First-principles data

## SiC in F-43m, V on Si's site at the Si core of the Lomer edge dislocation, Burgers vector 1/2⟨110⟩, line along ⟨110⟩, glide plane (001), core structure: 5/7 ring, one defect per 12.3 Å of line
DFT (r2SCAN) results
remark: the crystal between the cell's cores is strongly sheared
distance from V to its nearest atom (in the bulk, charge +1): 1.92 Å
Löwdin charge of V (in the bulk, charge +1): 1.18 e